DFT results

Within r2SCAN, Mg2Sc2Cu (space group I4/mmm) (-1.5% [100] uniaxial strain) is found to have a lowest zone-center optical phonon frequency (negative if imaginary) of 125.6 cm^-1.

Within SOGGA, BaTa2O6 (space group P4/mmm) (on the lattice of SrTa2O6) is found to have a lowest zone-center optical phonon frequency (negative if imaginary) of 72.59 cm^-1.

Within MACE-MPA-0 (machine-learned potential), TiLi2 (space group P6/mmm) is found to have a lowest zone-center optical phonon frequency (negative if imaginary) of 75.74 cm^-1.

Ta2O5 (space group Cmmm) (at 4.5 GPa) was studied in PBEsol, where its lowest zone-center optical phonon frequency (negative if imaginary) equals -25.78 cm^-1.

Within HSE06, MnIrCoGe (space group F-43m) (under 3 GPa pressure) is found to have a lowest zone-center optical phonon frequency (negative if imaginary) of 180.2 cm^-1.

Within HSE06, Ag3BiTe4 (space group I-42m) is found to have a lowest zone-center optical phonon frequency (negative if imaginary) of 25.73 cm^-1.

orthorhombic CrB was studied in SevenNet-l3i5 (machine-learned potential), where its lowest zone-center optical phonon frequency (negative if imaginary) equals 194.4 cm^-1.

IrNiGe4 (space group P4/mmm) was studied in r2SCAN, where its lowest zone-center optical phonon frequency (negative if imaginary) equals 98.41 cm^-1.

3R-MoSSe (under 2 GPa pressure) was studied in rev-vdW-DF2, where its lowest zone-center optical phonon frequency (negative if imaginary) equals 207.5 cm^-1.

PdSe2I6 (space group P-1) (at 4 GPa) was studied in rev-vdW-DF2, where its lowest zone-center optical phonon frequency (negative if imaginary) equals 35.90 cm^-1.

Within PBEsol, MgCdZn4Se2Te4 (space group C222) (+2.4% [100]/[010] shear strain) is found to have a lowest zone-center optical phonon frequency (negative if imaginary) of 40.11 cm^-1.

PtRh2Cd (space group Cmmm) was studied in vdW-DF2, where its lowest zone-center optical phonon frequency (negative if imaginary) equals 33.01 cm^-1.

Ag2HgPbSe2Te2 (space group Fmm2) was studied in r2SCAN (remark: metallic, and in good metals electrons carry most of the heat; the lattice part leaves out scattering by electrons, so may be too high), where its lowest zone-center optical phonon frequency (negative if imaginary) equals 20.09 cm^-1, its average lattice thermal conductivity at 300 K equals 0.610 W m-1 K-1 and its average lattice thermal conductivity of the isotopically pure crystal at 300 K equals 0.610 W m-1 K-1.

Within PBEsol, VMoNbC3 (space group Imm2) is found to have a lowest zone-center optical phonon frequency (negative if imaginary) of 113.9 cm^-1.

Within Stillinger-Weber (force field), ordered Cd0.125Hg0.5Zn0.375Te (space group R3m) is found to have a lowest zone-center optical phonon frequency (negative if imaginary) of 15.00 cm^-1.

Within PBEsol, RbK2ScCl6 (space group R-3) (+1.5% [11-20] uniaxial strain) is found to have a lowest zone-center optical phonon frequency (negative if imaginary) of 56.63 cm^-1, a ⟨ε_∞⟩ of 2.601 and a direction-averaged n(0) of 1.613.

Sr2IrRuFe2Si4 (space group C222) was studied in MACE-MPA-0 (machine-learned potential), where its lowest zone-center optical phonon frequency (negative if imaginary) equals 99.23 cm^-1.

HfNb4 (space group C2/m) was studied in PET-OMat-S (machine-learned potential), where its lowest zone-center optical phonon frequency (negative if imaginary) equals 68.11 cm^-1.

SrPdCd4 (space group P-6m2) was studied in PET-OMat-S (machine-learned potential), where its lowest zone-center optical phonon frequency (negative if imaginary) equals 38.40 cm^-1.

Within rVV10, HfSn3SSe7 (space group P3m1) is found to have a lowest zone-center optical phonon frequency (negative if imaginary) of 14.82 cm^-1.

Within PBEsol, CdIn4Bi4S (space group R3m) is found to have a lowest zone-center optical phonon frequency (negative if imaginary) of 17.42 cm^-1.

Within rVV10, VSn2S3Se3 (space group R3) ((0001) biaxial strain, ε = +1.2%) is found to have a lowest zone-center optical phonon frequency (negative if imaginary) of 50.49 cm^-1.

TaAu (space group P4/mmm) (on the lattice of TaPt) was studied in LDA, where its lowest zone-center optical phonon frequency (negative if imaginary) equals 127.3 cm^-1.

Within r2SCAN, FrLiHgS2 (space group I-4m2) (+2.25% [110]/[001] shear strain) is found to have a lowest zone-center optical phonon frequency (negative if imaginary) of 38.71 cm^-1, a ⟨ε_∞⟩ of 5.160 and a direction-averaged n(0) of 2.272.